RPBE on r2SCAN geometries run on hexagonal Zr (P6_3/mmc, No. 194), interstitial boron atom at an I₂-type stacking fault on (0001) (remark: not checked against measurements) finished: segregation energy (on the lowest site in the fault, negative if bound) = -0.200 eV
HSE06 on r2SCAN+rVV10 geometries run on a free-standing (010) film of 6 cation layers cut from polar orthorhombic (Pca21) Hf0.5Zr0.5O2, polar axis c, Hf and Zr in alternate planes, at -3% biaxial strain, bare (remark: this method missed its lab check; the k-mesh can miss a band edge) finished: ionisation energy (from the bulk band edge, mean of both faces) = 8.71 eV
LDA on r2SCAN+rVV10 geometries run on free-standing (001) slab of polar orthorhombic (Pca21) ZrO2 with 8 cation layers, bare surfaces, in-plane lattice vectors optimized, as-cleaved areas, polar c-axis, faces assigned from the as-cleaved polarization (remark: not checked against measurements; the film left that phase as it relaxed, and what it became depends on the search) finished: excess energy per surface area (mean of both faces, relative to the crystal) = 1.473 J/m², energy relative to the bulk monoclinic (P21/c) phase = 346.8 meV per cation, vacuum level at the polarization's positive face minus that at its negative face = 0.00 eV
binary-encounter-Bethe (BEB) theory on Hartree-Fock orbitals with an ωB97M-V threshold run on gaseous NI, name: nitrogen monoiodide (remark: not checked against measurements; its ionization threshold is unsure) finished: electron-impact ionization rate coefficient (Maxwellian electrons, kT = 2 eV) = 2.6e-16 m³/s, electron-impact ionization rate coefficient (Maxwellian electrons, kT = 3 eV) = 2e-15 m³/s, electron-impact ionization rate coefficient (Maxwellian electrons, kT = 5 eV) = 1.2e-14 m³/s, electron-impact ionization rate coefficient (Maxwellian electrons, kT = 10 eV) = 5.3e-14 m³/s
RPBE on r2SCAN geometries run on RuAl (Pm-3m), Ge migration by the vacancy mechanism, on Al's site, paired with a vacancy of Al (remark: the same calculation in r2SCAN missed its lab check; a structure wasn't relaxed in its final electronic state; an upper bound; the vacancy wasn't relaxed in its final electronic state) finished: activation energy of diffusion at a fixed vacancy concentration = 2.80 eV
optB88-vdW//rev-vdW-DF2 run on reaction Mo(N(CH3)2)4(g) + 3 BH3(g) → Mo(s) + 3 BH2N(CH3)2(g) + HN(CH3)2(g) + H2(g) (remark: this method missed its lab check, putting depositions too far uphill) finished: electronic reaction energy = -6.34 eV, reaction free energy with each gas at 1 bar (200 °C) = -6.65 eV, reaction free energy with each gas at 1 bar (300 °C) = -6.75 eV, reaction free energy with each gas at 1 bar (400 °C) = -6.85 eV
HSE run on 2H-MoSe2 (P6_3/mmc, No. 194), lanthanum-for-molybdenum substitution (La_Mo), each chemical potential set to the energy per atom of the pure element (remark: a hybrid suits this metal reservoir poorly; not checked against measurements) finished: formation energy with Fermi level in mid gap = 1.03 eV, most stable charge with Fermi level in mid gap = -1 e, formation energy with Fermi level at valence band top (charge -1) = 1.73 eV, formation energy with Fermi level at valence band top (charge -2) = 2.52 eV, formation energy with Fermi level at valence band top (charge -3) = 3.80 eV
ωB97M-V/SMD//B3LYP-D4 with no outer waters run on [Co(C2H3O2)(OH)(H2O)4] species in an aqueous medium, octahedral, quartet, ligand bound by 1 carboxyl O; ligand, in any protonation state: acetate finished: intrinsic atomic orbital charge on Co = 1.39 e, intrinsic atomic orbital charge on the acetate ligand = -0.77 e, mean intrinsic atomic orbital charge per water ligand = 0.04 e, intrinsic atomic orbital charge on the hydroxide ligand = -0.79 e, intrinsic atomic orbital charge on the most positive H = 0.427 e, spin population on Co = 2.78
a mean-field microkinetic model on RPBE//rev-vdW-DF2 (worse than guessing on published processes) run on thermal ALD of Rh on Rh(211) from Rh(acetylacetonate)(CO)2, followed by N2H4, doses: 10 Pa for 2 s then 100 Pa for 10 s, with 5 s purges, acac: acetylacetonate (remark: this model missed its lab check; every site acts as a step edge in the model; the precursor already loosens a ligand as it lands; the model has no sink for the precursor's carbon, so any that stays limits growth; self-limited growth) finished: net Rh growth per cycle (300 °C) = 3.1 atoms/nm², net Rh growth per cycle (400 °C) = 3.0 atoms/nm²
optB88-vdW//r2SCAN+rVV10 run on clean Cu(111) surface, reaction Ru(EtCp)2 → C14H17Ru* + H* (by C-H scission; Ru(EtCp)2 = bis(ethylcyclopentadienyl)ruthenium) at a full inhibitor layer of 3-hexyne (bound by hexyne → C6H9* + ½ H2; 2.7 per nm²), 1.48 nm² periodic slab model (remark: not checked against measurements; the inhibitors move aside, over an unknown barrier) finished: reaction energy (from the separated reactants to the adsorbed products) = 0.41 eV
HSE run on Ca/Si co-substituted wurtzite Al0.67Sc0.33N with cation-site fractions of 4.17% Ca and 4.17% Si, fully relaxed, single Al28Sc16Si2Ca2N48 SQS finished: static permittivity perpendicular to c (at fixed strain) = 9.51, static permittivity along c (at fixed strain) = 12.70
HSE run on β-Si3N4, silver in an interstitial position (Ag_i), total spin moment of 1 μB in the 0 charge state and 0 μB in the -1 charge state (remark: such values missed their lab check) finished: relaxation energy (charge 0, from the geometry of charge -1) = 1.05 eV, Huang Rhys factor (charge 0, from the geometry of charge -1) = 20, effective phonon energy (charge 0, along the 0/-1 configuration coordinate) = 45 meV, relaxation energy (charge -1, from the geometry of charge 0) = 0.81 eV, Huang Rhys factor (charge -1, from the geometry of charge 0) = 16, effective phonon energy (charge -1, along the 0/-1 configuration coordinate) = 42 meV
r2SCAN-D4//PBE0-D3(BJ) run on gas-phase reaction Pb(OiPr)2 → PbH(OiPr) + Me2CO (remark: not checked against measurements) finished: reaction enthalpy at 298 K = 115.9 kJ/mol
rev-vdW-DF2 run on Ta(N(CH3)2)3 adsorbed on N-terminated ε-TaN(10-11) finished: shortest bond from adsorbate Ta to surface N = 2.16 Å, shortest bond from adsorbate Ta to surface Ta = 2.79 Å, shortest bond from adsorbate N to surface Ta = 2.22 Å, longest Ta-N bond length within the adsorbate = 2.24 Å, longest C-N bond length within the adsorbate = 1.49 Å
r²SCAN run on Si, zinc–bismuth complex (Zn_Si–Bi_Si), net charge -1 e (remark: such values missed their lab check; one k-point can split like atoms by about 0.3 eV; the frozen core may make Si's shifts 10 to 20% too large) finished: initial-state Si 2p binding-energy shift from the perfect crystal (mean over 3 atoms 2.8 Å from the defect's centre) = -0.94 eV, initial-state Si 2p binding-energy shift from the perfect crystal (mean over 3 atoms 3.4 Å from the defect's centre) = -0.15 eV, initial-state Si 2p binding-energy shift from the perfect crystal (mean over 2 atoms 4.0 Å from the defect's centre) = -0.34 eV, initial-state Si 2p binding-energy shift from the perfect crystal (mean over 5 atoms 4.2 Å from the defect's centre) = -0.21 eV, initial-state Si 2p binding-energy shift from the perfect crystal (mean over 3 atoms 4.6 Å from the defect's centre) = -0.39 eV
r2SCAN+rVV10 with HSE06 band edges run on γ-InSe (R3m), interstitial O, with the pure elements as reservoirs (remark: a lower state may be missing; not checked against measurements) finished: formation energy with Fermi level in mid gap = -1.83 eV, most stable charge with Fermi level in mid gap = 0.00 e
ωB97M-V without VV10//ωB97X-D3(BJ) run on gaseous Mg(EtCp)2, name: bis(ethylcyclopentadienyl)magnesium finished: dipole moment = 0.74 D
r²SCAN run on P at the Σ5 (001) twist grain boundary in fcc Ir, one solute atom per 0.74 nm² (remark: not checked against measurements) finished: free-surface segregation energy from a substitutional site in bulk Ir (negative if bound) (solute left where the cleavage finds it) = -3.73 eV
HSE run on Sc-doped wurtzite AlN (50% of cations replaced), dopants in full columns along [0001], fully relaxed Al24Sc24N48 supercell (remark: the same calculation in r2SCAN+rVV10 missed its lab check; functionals disagree widely) finished: electromechanical coupling kt² = 39.7 %
PBE0-D3(BJ) run on gaseous Sb(OtBu)3 finished: dipole moment = 1.82 D, HOMO energy = -6.97 eV, calculated HOMO-LUMO gap = 6.57 eV, zero-point energy = 989.0 kJ/mol, standard entropy at 298 K = 638 J/(mol K), harmonic wavenumber of the strongest infrared band = 973 cm-1
DD-PBE0 run on an interstitial N2 molecule in amorphous In-Ga oxide (In:Ga = 3:1), at a site beside a void where it rests at charge 0 as an N2 molecule, with N bonded to no metal, and N bonded to In at 2.51 Å, Fermi level at the conduction band minimum, against N2 gas (remark: a learned potential made the glass; not checked against measurements; without dispersion; one site in one model) finished: formation energy (charge 0) = 1.39 eV
LAK run on Hf2Hg (I4/mmm), r2SCAN structure (remark: the lattice has imaginary phonons at 295 K in one or more functionals) finished: ballistic conductance per area (across the (001) plane) = 0.308 ×10¹⁵ S/m², ballistic conductance per area (across the (100) plane) = 0.504 ×10¹⁵ S/m², ballistic conductance per area (across the (110) plane) = 0.558 ×10¹⁵ S/m², ballistic conductance per area (across the (101) plane) = 0.492 ×10¹⁵ S/m², ballistic conductance per area (across the (111) plane) = 0.549 ×10¹⁵ S/m²
rev-vdW-DF2 run on subsurface interstitial O under the Si-terminated tetragonal WSi2(112) surface, the most weakly bound atom of an adsorbed layer of 9.7 O atoms/nm² (8 per cell), with the others left on the surface, most stable site 2.15 to 4.3 Å deep (remark: the layer reconstructs the surface, and other reconstructions may be lower) finished: largest displacement of a host atom (in the cell, from all its O atoms together) = 1.48 Å, strain energy of the host lattice (in the cell, from all its O atoms together) = 6.15 eV
r²SCAN run on amorphous mixed oxide of indium, gallium and zinc in the atomic proportions 2:2:1, O atom (bonded to 2 Ga and 1 Zn; 2.74 Å from the defect) at interstitial H (charge -1; as H on metal; nearest metals Zn at 1.6 Å, In at 1.9 Å, In at 3.0 Å, Zn at 3.3 Å and Zn at 3.3 Å) (remark: not checked against measurements; a learned potential made the glass; usually not the lowest form at this charge; includes a lasting rearrangement of the glass; without the cell's charged background, about 0.2 eV higher per unit of positive charge; with the core hole its sign may differ) finished: initial-state O 1s binding-energy shift (relative to its element's mean in the defect-free film) = -0.15 eV, initial-state O 1s binding-energy shift (relative to the same atom without the defect) = -0.02 eV
HSE06 on r2SCAN geometries run on InAs (F-43m), intrinsic stacking fault on (111), under 3% compressive strain along the plane's normal, counting the work against that constant stress, repeated every 48 Å (remark: not checked against measurements; the cell has little or no gap) finished: calculated band gap without the fault = 0.388 eV
ωB97M-V//ωB97X-D3(BJ) run on gas-phase dissociative electron attachment e⁻ + PMe2(NHtBu) → PMe2 + NHtBu⁻ (remark: not checked against measurements) finished: thermochemical threshold energy at 0 K = 2.55 eV
GGA-PBEsol run on BaRu2Ge2 (Fddd), r2SCAN structure, axes a < b < c finished: ballistic conductance per area (across the (001) plane) = 0.106 ×10¹⁵ S/m², ballistic conductance per area (across the (100) plane) = 0.160 ×10¹⁵ S/m², ballistic conductance per area (across the (010) plane) = 0.187 ×10¹⁵ S/m², ballistic conductance per area (across the (110) plane) = 0.162 ×10¹⁵ S/m², ballistic conductance per area (across the (101) plane) = 0.148 ×10¹⁵ S/m², ballistic conductance per area (across the (011) plane) = 0.157 ×10¹⁵ S/m²
B2GP-PLYP-D3(BJ)//ωB97X-D3(BJ) run on e + TaF2(OH) → F + TaF(OH)+ + 2e (dissociative ionization, gas phase) (remark: not checked against measurements) finished: thermochemical threshold energy at 0 K = 13.97 eV
r2SCAN-D4/SMD//B3LYP-D4 run on formation of TiBr(OH)3 and Ti(OH)4 from HBr and Ti(OH)3(OTi(OH)3) in an aqueous medium, undissociated species, c = 1 mol/L, pure H2O as implicit solvent only (remark: checked against only a few measurements) finished: Gibbs energy of reaction at 25 °C = -24.5 kJ/mol
GGA-PBEsol run on polar orthorhombic ZrO2 (space group Pca2_1) with 6.25% of the cations replaced by La and 3.12% by W, fully relaxed, one Zr29La2WO64 special quasirandom structure (SQS), single-domain, x_1 along the long axis and x_3 along P, with P referenced to fluorite (remark: not checked against measurements) finished: elastic constant C44 = 77 GPa, elastic constant C55 = 73 GPa, elastic constant C66 = 107 GPa
r2SCAN+rVV10 run on one bismuth atom on an unsupported 1H-MoS2 monolayer with two neighbouring columns of sulfur removed (remark: this method missed its lab check) finished: binding energy (at its deepest site, against the free atom, positive if bound) = 2.97 eV, energy relative to the free atom (at the transition state for passing through) = 0.55 eV, energy relative to bulk Bi (at its deepest site) = -0.43 eV, energy relative to bulk Bi (at the transition state for passing through) = 3.10 eV, energy relative to an adatom on the pristine sheet (at its deepest site) = -2.65 eV, energy relative to an adatom on the pristine sheet (at the transition state for passing through) = 0.88 eV
r²SCAN run on 4H-SiC, manganese-for-silicon substitution (Mn_Si), most favourable atomic arrangement for each defect charge (remark: not checked against measurements) finished: transition level above valence band (+1/0) = 0.98 eV, pressure coefficient of the transition level's height above the valence band (+1/0) = 10 meV/GPa, pressure coefficient of the transition level's depth below the conduction band (+1/0) = -8 meV/GPa